Simulation summary

Compound  Symmetry  Case  Functional  Remark  Result
amorphous Ga2O3 (a-Ga2O3)  -  Ga atom (bonded to 3 O; to 4 O without the defect; 2.56 Å from the defect) at an O vacancy (charge +2; the missing O was bonded to 3 Ga; nearest metals Ga at 2.4 Å, Ga at 2.5 Å, Ga at 2.7 Å, Ga at 3.1 Å and Ga at 3.7 Å)  HSE06 on r2SCAN geometries  such values missed their lab check; a learned potential made the glass; includes a lasting rearrangement of the glass  C_Q (e²qQ/h) of ⁷¹Ga 60.7 MHz
activated complex [Sc(N(CH3)2)3·Si2H6]‡ of the gas-phase silylation to Sc(N(CH3)2)2(SiH3) + SiH3N(CH3)2  -  singlet channel, step 1 out of 2  ωB97X-D3(BJ)  -  magnitude of the imaginary vibrational frequency 80 cm⁻¹; length of the additional Sc-H bond between the two reactants 2.14 Å; Sc-H MBO (additional reactant–reactant bond) 0.22; net charge of the first reactant fragment from Hirshfeld population analysis 0.03 e
F-43m CdTe host with bromine incorporated at 6.25% of the tellurium lattice positions (9.0×10²⁰ cm⁻³)  -  periodically repeated neutral impurity, at the pure host's r2SCAN+rVV10 lattice constants, SOC not included  LAK on r2SCAN geometries  not checked against measurements; the Fermi level is uncertain; the sampled k-points may miss some valleys  EF − EC 1.074 eV
gas-phase dissociative ionization e⁻ + Ni(CO)2(CNMe) → Ni(CO)2⁺ + CNMe + 2 e⁻  -  CNMe: methyl isocyanide  CCSD(T)//ωB97X-D3(BJ)  not checked against measurements; a large triples correction  thermochemical threshold at 0 K 9.54 eV
polar orthorhombic HfO2 (space group Pca2_1) with 9.38% of the cations replaced by Y and 9.38% by V  -  fully relaxed, one Hf26Y3V3O64 SQS, uniform switching through the tetragonal P4_2/nmc structure  r2SCAN+rVV10  this method missed its lab check; real films switch at far lower fields  intrinsic coercive field from max. dE/dP along the path, forward switching 25.4 MV/cm; Ec,int from the path's maximum slope, backward direction 15.4 MV/cm
gallium nitride  -  (Fe_Ga–Zn_Ga) defect complex, charge -1, spin 5/2, about Cs symmetry, nucleus: Ga with 4 N at 1.94 to 1.95 Å, 3.19 Å from the atom with the most spin, mean of 2 alike, the lower in isotropic coupling's size of 2 such  PBEsol on HSE06 geometries  the isotropic part lacks core polarization  ⁶⁹Ga isotropic hyperfine coupling 9.69 MHz; anisotropic part (A∥ − a_iso)/2 of the ⁶⁹Ga hyperfine interaction 1.05 MHz
β-Si3N4  P63/m  P on N's site, 6h N site, neutral, P relaxed off the site  r2SCAN + T-matrix  not checked against measurements; this method makes the pure crystal's conductivity far too high  lowest resonance frequency in phonon scattering from the phase shifts, including broad resonances 4.8 THz
Si-Si scission by HF(aq) (Si model cluster: Si(SiH3)(OH)2-SiH3)  -  6 additional explicit water molecules, 1 M etchant, associative pathway, not the lowest path found  PBE0-D3(BJ)/SMD//B3LYP-D4  this method missed its lab check  Gibbs free energy barrier at 25 °C (largest rise from the reactants or any preceding minimum) 71.2 kJ/mol
am-SiO2 with a surface F concentration of 4.1 at./nm²  -  C atom (in C8H24MoN4; bonded to 3 H and N; one of 8 alike) of reacted Mo(NMe2)4 (inserted into a surface Si-O bond), θ = 0.69 nm⁻²  PBEsol ΔSCF on r2SCAN+rVV10 geometries  its lab check passed, but had no case like this; one small patch, and a learned potential made the glass; the surface is metastable, as it has a lower form; other products may be lower  C 1s binding energy (referenced to the vacuum level of the adsorbate-free surface, calibrated to one measured line) 290.57 eV
H_i defect in amorphous In-Zn oxide, cation ratio In:Zn = 1:3  -  simulation cell of 153 atoms, sample ID 7  HSE06 + transition-state theory with r2SCAN prefactors  a learned potential made the glass; the activation energy is too high, to judge by measurements  log₁₀(D / cm² s⁻¹) in charge state +1 at 100 °C -17.5
a-Ga-Zn-O (cation ratio Ga:Zn = 1:2)  -  H atom (neighbours Ga at 1.71 Å (which has 3 O), Ga at 1.74 Å (3 O); nearest O at 2.56 and 2.68 Å) at an O vacancy holding one H (charge +1; as H on metal; the missing O was bonded to 3 Ga; nearest metals Ga at 1.8 Å, Ga at 1.9 Å, Ga at 2.5 Å, Zn at 3.4 Å and Zn at 3.6 Å)  LAK on r2SCAN geometries  such values missed their lab check, which had only other elements; a learned potential made the glass; includes a lasting rearrangement of the glass  ²H quadrupole coupling constant C_Q 0.072 MHz; electric field gradient asymmetry parameter 0.24
an O vacancy with added H near the interface of HfO2 on Ge(001)  -  0.4 Å into the amorphous HfO2 from interface 1, the upper (001) face of Ge against HfO2  r2SCAN  one site in one model; includes a wider rearrangement of the stack; the passivant doesn't stay bonded at the defect; not checked against measurements  dissociation energy for release of a free H atom, defect charge q = -1 in both initial and final states 3.09 eV
F-covered GaAs(110) at a coverage of 3.0 F atoms/nm², starting from the clean surface  -  reaction F(g) → F(surface), surface area of 1.35 nm² per cell  RPBE//r2SCAN+rVV10  r2SCAN+rVV10 missed its lab check on metals; a rebuilt layer, which a real surface needn't reach  ΔEr averaged over coverage from 0 to this value -4.20 eV
fluorinated α-Al2O3(0001) with 5.1 terminal F and 5.1 bridging F per nm²  -  recoil ejection of AlF from the surface, whole-group outward normal kick of AlF (shared ligands counted), surface bonds 5 Al-O + 2 F-Al, Al depth 3.24 Å below the highest atom, 1.37 nm² cell at 0 K  r2SCAN  -  mean Bader charge on the bonded O neighbors before the kick -1.66 e
aluminum nitride  -  (Y_Al–V_N) defect complex, charge +1, atom: Al with 3 N at 1.84 to 1.89 Å, 2.0 Å from the defect  PBEsol ΔSCF on r2SCAN geometries  such values missed their lab check, which had only other elements  ΔBE(Al 2p) vs. defect-free bulk 0.56 eV
non-crystalline In–Ga–Zn oxide with [In]:[Ga]:[Zn] = 4:1:1  -  In atom (with a share of the trapped electrons; neighbours O at 2.16, 2.18, 2.19 and 2.27 Å; nearest metal In at 2.83 Å; 2.3 Å from the defect) at an O vacancy holding one H (charge -1; as H on metal; the missing O was bonded to 3 In and 1 Zn; nearest metals In at 1.9 Å, Zn at 2.2 Å, In at 2.3 Å, In at 2.5 Å and Ga at 3.2 Å)  HSE06 ΔSCF on r2SCAN geometries  not checked against measurements; a learned potential made the glass; it may ionize in a larger cell; metals trap two of the electrons, and in HSE06 such forms are almost never as stable as charge +1; without the cell's charged background, about 0.2 eV higher per unit of positive charge  indium 3d core-level binding energy minus its mean value in the film without defects -0.66 eV